Simulation summary

## GaN, cadmium–calcium complex (Cd_{Ga}–Ca_{Ga}), charge +1, spin 3/2, about C1 symmetry, nucleus: Ca with 4 N at 2.19 to 2.26 Å, part of the defect, 2.26 Å from the atom with the most spin
DD-PBE0 on HSE06 geometries results
remark: a state with opposed spins is lower; the ground state is unsure; the isotropic part lacks core polarization
a_iso for calcium-43: -5.18 MHz
anisotropic ⁴³Ca hyperfine constant b (A∥ = a + 2b): -1.94 MHz